DFT results

hexagonal NiCo2SiGe in P-6m2 (+3% biaxial strain in the (0001) plane) was studied in DFT-PBE, where its strain normal to the (0001) plane equals -1.671 %. WMo3N4 in P-6m2 (+3% biaxial strain in the (0001) plane) was studied in DFT-PBE, where its strain normal to the (0001) plane equals -1.606 %. rhombohedral CdZnSeTe in R3m (+1.6% biaxial strain in the (0001) plane) was studied in DFT-PBE, where its strain normal to the (0001) plane equals -1.060 %. delta-MoN in P63mc (+1.6% biaxial strain in the (0001) plane) was studied in DFT-r2SCAN, where its strain normal to the (0001) plane equals -0.969 %. Within DFT-PBEsol, ScBi2FeO6 in R3 (+1.2% biaxial strain in the (0001) plane) is found to have a strain normal to the (0001) plane of -1.008 %. Within DFT (LDA), Pb3SiS8 in R-3m (+0.8% biaxial strain in the (0001) plane) is found to have a strain normal to the (0001) plane of -0.447 %. trigonal Mn-Fe-Pt-Ni compound MnFePtNi9 in P3m1 (-0.8% biaxial strain in the (0001) plane) was studied in DFT-PBEsol, where its strain normal to the (0001) plane equals 0.490 %. trigonal cadmium mercury zinc sulfide CdHgZnS3 in P3m1 (-1.2% biaxial strain in the (0001) plane) was studied in DFT-PBEsol, where its strain normal to the (0001) plane equals 1.001 %. Within DFT-PBE, trigonal Sn2Si6C7Ge in P3m1 (+1.6% biaxial strain in the (0001) plane) is found to have a strain normal to the (0001) plane of -0.695 %. Within DFT-PBEsol, L11 NiCu in R-3m (-1.2% biaxial strain in the (0001) plane) is found to have a strain normal to the (0001) plane of 0.787 %. trigonal PbSi5C6 in P3m1 (-2.4% biaxial strain in the (0001) plane) was studied in DFT-PBE, where its strain normal to the (0001) plane equals 0.622 %. MgZnO2 in P3m1 (-1.5% biaxial strain in the (0001) plane) was studied in DFT-PBEsol, where its strain normal to the (0001) plane equals 1.651 %. Within PBE+D3(BJ), Pt4SSe4Te3 in P3m1 (-1.5% biaxial strain in the (0001) plane) is found to have a strain normal to the (0001) plane of 1.975 %. rhombohedral BaTiO3 in R3m (-0.8% biaxial strain in the (0001) plane) was studied in DFT-PBE, where its strain normal to the (0001) plane equals 0.224 %. CoNi3Si4 in R3 (+1% biaxial strain in the (0001) plane) was studied in DFT-PBE, where its strain normal to the (0001) plane equals -0.914 %. Zr3Mo3Bi2 in R32 (-1% biaxial strain in the (0001) plane) was studied in DFT-PBE, where its strain normal to the (0001) plane equals 1.234 %. rhombohedral AgNiAsCl in R3m (+0.8% biaxial strain in the (0001) plane) was studied in DFT-PBE, where its strain normal to the (0001) plane equals -0.726 %. Within DFT-PBEsol, β-trisilicon tetranitride in P6_3/m (+0.8% biaxial strain in the (0001) plane) is found to have a strain normal to the (0001) plane of -0.324 %. trigonal scandium indium nitride ScInN2 in P3m1 (-3% biaxial strain in the (0001) plane) was studied in DFT-PBEsol, where its strain normal to the (0001) plane equals 3.573 %. trigonal tungsten hemicarbide (W2C) in P-31m (-2.25% biaxial strain in the (0001) plane) was studied in DFT-r2SCAN, where its strain normal to the (0001) plane equals 2.604 %. Within DFT-PBEsol, rhombohedral lanthanum scandium oxide La3ScO6 in R3 (+1.6% biaxial strain in the (0001) plane) is found to have a strain normal to the (0001) plane of -1.278 %. Within rVV10, hexagonal GST147 in P-3m1 (-2.4% biaxial strain in the (0001) plane) is found to have a strain normal to the (0001) plane of 2.588 %. Within DFT-PBEsol, O2-lithium cobaltate (-1.5% biaxial strain in the (0001) plane) is found to have a strain normal to the (0001) plane of 0.826 %. trigonal chromium titanium niobium nitride CrTiNbN3 in P3m1 (-2% biaxial strain in the (0001) plane) was studied in DFT-PBEsol, where its strain normal to the (0001) plane equals 1.997 %. Within DFT-r2SCAN, Hf5ZrN6 in P-6m2 (-3% biaxial strain in the (0001) plane) is found to have a strain normal to the (0001) plane of 1.461 %. Within DFT-PBE, rhombohedral Hf3Zr2C2N3 in R3m (+0.8% biaxial strain in the (0001) plane) is found to have a strain normal to the (0001) plane of -0.484 %. Within DFT-PBEsol, hexagonal tungsten monophosphide (WP) in P-6m2 (+3% biaxial strain in the (0001) plane) is found to have a strain normal to the (0001) plane of -1.988 %. Within DFT-PBE, trigonal Ga3As2Sb in P3m1 (+2% biaxial strain in the (0001) plane) is found to have a strain normal to the (0001) plane of -0.865 %. Within DFT-PBE, trigonal Ge2SiC in P3m1 (+1.5% biaxial strain in the (0001) plane) is found to have a strain normal to the (0001) plane of -0.466 %. rhombohedral potassium zinc phosphide K4ZnP2 in R-3m (+0.5% biaxial strain in the (0001) plane) was studied in DFT-PBEsol, where its strain normal to the (0001) plane equals -0.174 %. Within DFT-PBEsol, rhombohedral scandium indium oxide ScInO3 in R3c (+1.2% biaxial strain in the (0001) plane) is found to have a strain normal to the (0001) plane of -1.219 %. Within DFT-PBEsol, trigonal Ti4In2CO in P-3m1 (-0.5% biaxial strain in the (0001) plane) is found to have a strain normal to the (0001) plane of 0.370 %.